ordered Hg0.5Cd0.5Se (P3m1)
functional: r2SCAN + SOC
remark: The undoped crystal's own electrons and holes change the coefficient by 10 μV/K or more up to 10¹⁹ per cm³ at 300 K, up to 10¹⁹ at 600 K and up to 10²⁰ at 900 K, and the second set's often at heavier doping and lower temperature too. Those values, of which some even have their sign reversed, hang on the gap, and on giving electrons and holes the same relaxation time. r2SCAN usually makes a gap too narrow. HSE06 gives these bands a gap of 0.47 eV
n_i(300 K): 2.9e+17 per cm³
n_i(600 K): 2e+18 per cm³
n_i(900 K): 5.7e+18 per cm³

Zr2Ni2AlSb (I-42d)
functional: r2SCAN + SOC
remark: The undoped crystal's own electrons and holes change the coefficient by 10 μV/K or more up to 10¹⁹ per cm³ at 600 K and up to 10²⁰ at 900 K, and the second set's often at heavier doping and lower temperature too. Those values, of which some even have their sign reversed, hang on the gap, and on giving electrons and holes the same relaxation time. HSE06 gives these bands a gap of 0.71 eV
n_i(600 K): 5.5e+17 per cm³
n_i(900 K): 1e+19 per cm³

Ag4 O5 Te1 (I4/m)
functional: r2SCAN + SOC
remark: The undoped crystal's own electrons and holes change the coefficient by 10 μV/K or more up to 10¹⁹ per cm³ at 300 K, up to 10²¹ at 600 K and up to 10²¹ at 900 K, and the second set's often at heavier doping and lower temperature too. Those values, of which some even have their sign reversed, hang on the gap, and on giving electrons and holes the same relaxation time. r2SCAN usually makes a gap too narrow. HSE06 gives these bands a gap of 0.86 eV
n_i(300 K): 3.3e+18 per cm³
n_i(600 K): 3.6e+19 per cm³
n_i(900 K): 1.1e+20 per cm³

ordered Mg0.5Hg0.5SnAs2 (I-4)
functional: r2SCAN + SOC
remark: The undoped crystal's own electrons and holes change the coefficient by 10 μV/K or more up to 10¹⁸ per cm³ at 300 K, up to 10¹⁹ at 600 K and up to 10²⁰ at 900 K, and the second set's often at heavier doping and lower temperature too. Those values, of which some even have their sign reversed, hang on the gap, and on giving electrons and holes the same relaxation time. r2SCAN usually makes a gap too narrow. HSE06 gives these bands a gap of 0.41 eV
n_i(300 K): 1.1e+17 per cm³
n_i(600 K): 1.1e+18 per cm³
n_i(900 K): 3.6e+18 per cm³

Al5 W1 (P6322)
functional: HSE06 + SOC
n_i(300 K): 2.9e+21 per cm³
n_i(600 K): 2.9e+21 per cm³
n_i(900 K): 2.9e+21 per cm³

O1 Se1 Te1 (P21/m)
functional: r2SCAN + SOC
n_i(900 K): 1.6e+16 per cm³

Al1 Rh1 Ru1 Ti1 (F-43m)
functional: r2SCAN + SOC
remark: The undoped crystal's own electrons and holes change the coefficient by 10 μV/K or more up to 10¹⁹ per cm³ at 300 K, up to 10²⁰ at 600 K and up to 10²⁰ at 900 K, and the second set's often at heavier doping and lower temperature too. Those values, of which some even have their sign reversed, hang on the gap, and on giving electrons and holes the same relaxation time. HSE06 gives these bands a gap of 0.45 eV
n_i(300 K): 9.3e+18 per cm³
n_i(600 K): 4.5e+19 per cm³
n_i(900 K): 1.1e+20 per cm³

B2 Mg1 Ni3 (P6422)
functional: r2SCAN + SOC
remark: The undoped crystal's own electrons and holes change the coefficient by 10 μV/K or more up to 10²¹ per cm³ at 300 K, up to 10²¹ at 600 K and up to 10²¹ at 900 K, and the second set's often at heavier doping and lower temperature too. Those values hang on the overlap, and on giving electrons and holes the same relaxation time. r2SCAN can close a real gap
n_i(300 K): 9e+20 per cm³
n_i(600 K): 1.2e+21 per cm³
n_i(900 K): 1.7e+21 per cm³

In4 S3 (Pnnm)
functional: HSE06 + SOC
n_i(600 K): 9e+14 per cm³
n_i(900 K): 5.6e+16 per cm³

hexagonal GaTe (P63/mmc)
functional: HSE06 + SOC
n_i(600 K): 1.2e+16 per cm³
n_i(900 K): 2.9e+17 per cm³

Ni4 Sb4 Ti1 Zr2 (I-42m)
functional: HSE06 + SOC
n_i(600 K): 1.5e+17 per cm³
n_i(900 K): 2.8e+18 per cm³

Ge1 Se1 Te1 (Immm)
functional: r2SCAN + SOC
remark: The undoped crystal's own electrons and holes change the coefficient by 10 μV/K or more up to 10²¹ per cm³ at 300 K, up to 10²¹ at 600 K and up to 10²¹ at 900 K, and the second set's often at heavier doping and lower temperature too. Those values hang on the overlap, and on giving electrons and holes the same relaxation time. r2SCAN can close a real gap
n_i(300 K): 4e+20 per cm³
n_i(600 K): 4.6e+20 per cm³
n_i(900 K): 5.5e+20 per cm³

O6 Pd1 V2 (C2/c)
functional: r2SCAN + SOC
remark: The undoped crystal's own electrons and holes change the coefficient by 10 μV/K or more up to 10¹⁸ per cm³ at 600 K and up to 10¹⁹ at 900 K, and the second set's often at heavier doping and lower temperature too. Those values hang on the gap, and on giving electrons and holes the same relaxation time. r2SCAN usually makes a gap too narrow. HSE06 gives these bands a gap of 1.99 eV
n_i(600 K): 1.9e+17 per cm³
n_i(900 K): 4.9e+18 per cm³

Hf2N2S (P-3m1)
functional: r2SCAN + SOC
n_i(600 K): 3.3e+14 per cm³
n_i(900 K): 3e+16 per cm³

Al2 P4 Sr3 (C2/c)
functional: r2SCAN + SOC
n_i(900 K): 3.3e+15 per cm³

ordered Sc2Se0.5S2.5 (C2/m)
functional: HSE06 + SOC
n_i(600 K): 8.2e+15 per cm³
n_i(900 K): 3.5e+17 per cm³

As3 In1 Zn4 (R-3m)
functional: r2SCAN + SOC
remark: The undoped crystal's own electrons and holes change the coefficient by 10 μV/K or more up to 10²¹ per cm³ at 300 K, up to 10²¹ at 600 K and up to 10²¹ at 900 K, and the second set's often at heavier doping and lower temperature too. Those values, of which some even have their sign reversed, hang on the overlap, and on giving electrons and holes the same relaxation time. r2SCAN can close a real gap. HSE06 gives these bands no gap
n_i(300 K): 6.5e+20 per cm³
n_i(600 K): 6.7e+20 per cm³
n_i(900 K): 7.1e+20 per cm³

Ca1 Ge1 Zn1 (P-6m2)
functional: r2SCAN + SOC
remark: The undoped crystal's own electrons and holes change the coefficient by 10 μV/K or more up to 10²¹ per cm³ at 300 K, up to 10²¹ at 600 K and up to 10²¹ at 900 K, and the second set's often at heavier doping and lower temperature too. Those values, of which some even have their sign reversed, hang on the overlap, and on giving electrons and holes the same relaxation time. r2SCAN can close a real gap. HSE06 gives these bands no gap
n_i(300 K): 8.1e+20 per cm³
n_i(600 K): 8.6e+20 per cm³
n_i(900 K): 9.4e+20 per cm³

In1 Si1 Te3 (C2/m)
functional: r2SCAN + SOC
remark: The undoped crystal's own electrons and holes change the coefficient by 10 μV/K or more up to 10¹⁸ per cm³ at 600 K and up to 10¹⁹ at 900 K, and the second set's often at heavier doping and lower temperature too. Those values, of which some even have their sign reversed, hang on the gap, and on giving electrons and holes the same relaxation time. r2SCAN usually makes a gap too narrow. HSE06 gives these bands a gap of 0.91 eV
n_i(600 K): 1.4e+17 per cm³
n_i(900 K): 2.9e+18 per cm³

pseudocubic Si3P4 (P-43m)
functional: r2SCAN + SOC
remark: The undoped crystal's own electrons and holes change the coefficient by 10 μV/K or more up to 10¹⁸ per cm³ at 600 K and up to 10¹⁹ at 900 K, and the second set's often at heavier doping and lower temperature too. Those values hang on the gap, and on giving electrons and holes the same relaxation time. r2SCAN usually makes a gap too narrow. HSE06 gives these bands a gap of 1.02 eV
n_i(300 K): 2.3e+14 per cm³
n_i(600 K): 3.3e+17 per cm³
n_i(900 K): 5.1e+18 per cm³

Ag1 O1 P2 Y2 (C2/m)
functional: r2SCAN + SOC
remark: The undoped crystal's own electrons and holes change the coefficient by 10 μV/K or more up to 10¹⁹ per cm³ at 300 K, up to 10²⁰ at 600 K and up to 10²⁰ at 900 K, and the second set's often at heavier doping and lower temperature too. Those values, of which some even have their sign reversed, hang on the gap, and on giving electrons and holes the same relaxation time. r2SCAN usually makes a gap too narrow. HSE06 gives these bands a gap of 0.35 eV
n_i(300 K): 1.9e+18 per cm³
n_i(600 K): 1.8e+19 per cm³
n_i(900 K): 4.9e+19 per cm³

B1 Lu1 Pt2 (P6222)
functional: HSE06 + SOC
n_i(300 K): 3.1e+20 per cm³
n_i(600 K): 3.9e+20 per cm³
n_i(900 K): 5e+20 per cm³

Pd1 S3 Sn1 (C2/m)
functional: HSE06 + SOC
n_i(900 K): 4.5e+14 per cm³

Cu2CdSnTeSe3 (Cm)
functional: HSE06 + SOC
n_i(300 K): 8.8e+13 per cm³
n_i(600 K): 5.4e+16 per cm³
n_i(900 K): 7e+17 per cm³

Ba1 Bi2 Mg2 (P-3m1)
functional: r2SCAN + SOC
remark: The undoped crystal's own electrons and holes change the coefficient by 10 μV/K or more up to 10¹⁸ per cm³ at 600 K and up to 10¹⁹ at 900 K, and the second set's often at heavier doping and lower temperature too. Those values hang on the gap, and on giving electrons and holes the same relaxation time. r2SCAN usually makes a gap too narrow. HSE06 gives these bands a gap of 0.50 eV
n_i(300 K): 6.8e+14 per cm³
n_i(600 K): 3.1e+17 per cm³
n_i(900 K): 3.3e+18 per cm³

orthorhombic ZnSb
functional: HSE06 + SOC
n_i(300 K): 1.6e+14 per cm³
n_i(600 K): 1.2e+17 per cm³
n_i(900 K): 1.6e+18 per cm³

Ag1 Cu1 Ge1 Se3 (Cc)
functional: r2SCAN + SOC
remark: The undoped crystal's own electrons and holes change the coefficient by 10 μV/K or more up to 10¹⁹ per cm³ at 300 K, up to 10²⁰ at 600 K and up to 10²⁰ at 900 K, and the second set's often at heavier doping and lower temperature too. Those values, of which some even have their sign reversed, hang on the gap, and on giving electrons and holes the same relaxation time. r2SCAN usually makes a gap too narrow. HSE06 gives these bands a gap of 0.41 eV
n_i(300 K): 1.6e+18 per cm³
n_i(600 K): 1e+19 per cm³
n_i(900 K): 3.5e+19 per cm³

Ga2 Ru1 (Fddd)
functional: HSE06 + SOC
n_i(600 K): 2.2e+17 per cm³
n_i(900 K): 2.7e+18 per cm³

delafossite CuInO2
functional: r2SCAN + SOC
remark: The undoped crystal's own electrons and holes change the coefficient by 10 μV/K or more up to 10¹⁹ per cm³ at 600 K and up to 10²⁰ at 900 K, and the second set's often at heavier doping and lower temperature too. Those values, of which some even have their sign reversed, hang on the gap, and on giving electrons and holes the same relaxation time. r2SCAN usually makes a gap too narrow. HSE06 gives these bands a gap of 1.68 eV
n_i(600 K): 3.9e+17 per cm³
n_i(900 K): 5.6e+18 per cm³

CoSb3 skutterudite
functional: r2SCAN + SOC
remark: The undoped crystal's own electrons and holes change the coefficient by 10 μV/K or more up to 10¹⁸ per cm³ at 600 K and up to 10¹⁹ at 900 K, and the second set's often at heavier doping and lower temperature too. Those values hang on the gap, and on giving electrons and holes the same relaxation time. HSE06 gives these bands a gap of 0.65 eV
n_i(300 K): 2.1e+15 per cm³
n_i(600 K): 6.1e+17 per cm³
n_i(900 K): 7.1e+18 per cm³

Ca1 Ga1 Sn1 (P63/mmc)
functional: r2SCAN + SOC
remark: The undoped crystal's own electrons and holes change the coefficient by 10 μV/K or more up to 10²⁰ per cm³ at 300 K, up to 10²⁰ at 600 K and up to 10²¹ at 900 K, and the second set's often at heavier doping and lower temperature too. Those values, of which some even have their sign reversed, hang on the overlap, and on giving electrons and holes the same relaxation time. r2SCAN can close a real gap. HSE06 gives these bands no gap
n_i(300 K): 3.5e+20 per cm³
n_i(600 K): 3.8e+20 per cm³
n_i(900 K): 4.2e+20 per cm³

defect chalcopyrite CdGa2Te4
functional: r2SCAN + SOC
n_i(900 K): 1.5e+16 per cm³